DFT results

r²SCAN run on AlZn12Ag6 in No. 148 finished: unscreened Drude plasma energy = 4.49 eV, lowest bare plasma energy over all polarisations = 4.42 eV, lowest plasmon energy = 10.69 eV, Q_LSP (−ε′/ε″) at 633 nm = 0.80, solar absorptance of an opaque sample = 25 %, luminous transmittance of a 10 nm thick film = 14 %
r²SCAN run on SnGa2Pd2Sc in No. 164 finished: unscreened Drude plasma energy = 5.59 eV, lowest bare plasma energy over all polarisations = 5.14 eV, lowest plasmon energy = 12.60 eV, Q_LSP (−ε′/ε″) at 633 nm = 0.47, solar absorptance of an opaque sample = 35 %, luminous transmittance of a 10 nm thick film = 28 %
r²SCAN run on SnGa3Rh4Sr2 in No. 115 finished: unscreened Drude plasma energy = 3.85 eV, lowest bare plasma energy over all polarisations = 2.81 eV, lowest plasmon energy = 12.52 eV, Q_LSP (−ε′/ε″) at 633 nm = 0.35, solar absorptance of an opaque sample = 37 %, luminous transmittance of a 10 nm thick film = 29 %
r²SCAN run on SrPd5As2 in Immm finished: unscreened Drude plasma energy = 3.26 eV, lowest bare plasma energy over all polarisations = 2.93 eV, lowest plasmon energy = 14.44 eV, Q_LSP (−ε′/ε″) at 633 nm = 0.03, solar absorptance of an opaque sample = 45 %, luminous transmittance of a 10 nm thick film = 34 %
r²SCAN run on InAg4La5 in No. 123 finished: unscreened Drude plasma energy = 3.64 eV, lowest bare plasma energy over all polarisations = 3.15 eV, lowest plasmon energy = 10.58 eV, Q_LSP (−ε′/ε″) at 633 nm = 0.28, solar absorptance of an opaque sample = 41 %, luminous transmittance of a 10 nm thick film = 32 %
r²SCAN run on HfRhPtGa in I-4m2 finished: unscreened Drude plasma energy = 2.59 eV, lowest bare plasma energy over all polarisations = 1.98 eV, lowest plasmon energy = 16.68 eV, solar absorptance of an opaque sample = 47 %, luminous transmittance of a 10 nm thick film = 19 %, bandwidth of hyperbolic dispersion = 0.00 eV
r²SCAN run on IrRh2Ge4 in No. 12 finished: unscreened Drude plasma energy = 3.92 eV, lowest bare plasma energy over all polarisations = 2.69 eV, lowest plasmon energy = 19.60 eV, solar absorptance of an opaque sample = 52 %, luminous transmittance of a 10 nm thick film = 26 %, bandwidth of hyperbolic dispersion = 0.00 eV
r2SCAN+rVV10 run on BiBa2Sb2 in No. 71 finished: unscreened Drude plasma energy = 3.69 eV, lowest bare plasma energy over all polarisations = 0.94 eV, lowest plasmon energy = 10.49 eV, solar absorptance of an opaque sample = 54 %, luminous transmittance of a 10 nm thick film = 36 %, bandwidth of hyperbolic dispersion = 0.39 eV
r²SCAN run on YNi3Al2 in P6/mmm finished: unscreened Drude plasma energy = 5.38 eV, lowest bare plasma energy over all polarisations = 3.56 eV, lowest plasmon energy = 15.90 eV, Q_LSP (−ε′/ε″) at 633 nm = 0.54, solar absorptance of an opaque sample = 39 %, luminous transmittance of a 10 nm thick film = 44 %
r²SCAN run on Sn2Mg3La2 in No. 12 finished: unscreened Drude plasma energy = 2.69 eV, lowest bare plasma energy over all polarisations = 2.27 eV, lowest plasmon energy = 12.12 eV, solar absorptance of an opaque sample = 47 %, luminous transmittance of a 10 nm thick film = 23 %, bandwidth of hyperbolic dispersion = 0.00 eV
r²SCAN run on Y2RuGe in P21/m finished: unscreened Drude plasma energy = 1.92 eV, lowest bare plasma energy over all polarisations = 1.44 eV, lowest plasmon energy = 14.51 eV, Q_LSP (−ε′/ε″) at 633 nm = 0.16, solar absorptance of an opaque sample = 44 %, luminous transmittance of a 10 nm thick film = 27 %
r²SCAN run on Cu4Sr2As3P in No. 115 finished: unscreened Drude plasma energy = 4.52 eV, lowest bare plasma energy over all polarisations = 2.36 eV, lowest plasmon energy = 14.90 eV, solar absorptance of an opaque sample = 49 %, luminous transmittance of a 10 nm thick film = 60 %, bandwidth of hyperbolic dispersion = 0.26 eV
r²SCAN run on Sn3RhNb12 in No. 47 finished: unscreened Drude plasma energy = 2.32 eV, lowest bare plasma energy over all polarisations = 1.92 eV, lowest plasmon energy = 19.57 eV, Q_LSP (−ε′/ε″) at 633 nm = 0.23, solar absorptance of an opaque sample = 36 %, luminous transmittance of a 10 nm thick film = 16 %
r²SCAN run on Sc4NSe3 in Cmmm finished: unscreened Drude plasma energy = 2.68 eV, lowest bare plasma energy over all polarisations = 2.09 eV, lowest plasmon energy = 19.04 eV, solar absorptance of an opaque sample = 60 %, luminous transmittance of a 10 nm thick film = 56 %, bandwidth of hyperbolic dispersion = 0.00 eV
r²SCAN run on PtMg2Ge in No. 11 finished: unscreened Drude plasma energy = 5.44 eV, lowest bare plasma energy over all polarisations = 4.40 eV, lowest plasmon energy = 16.00 eV, Q_LSP (−ε′/ε″) at 633 nm = 0.24, solar absorptance of an opaque sample = 40 %, luminous transmittance of a 10 nm thick film = 39 %
r²SCAN run on MoYSi in No. 62 finished: unscreened Drude plasma energy = 2.76 eV, lowest bare plasma energy over all polarisations = 2.23 eV, lowest plasmon energy = 16.96 eV, solar absorptance of an opaque sample = 48 %, luminous transmittance of a 10 nm thick film = 21 %, bandwidth of hyperbolic dispersion = 0.00 eV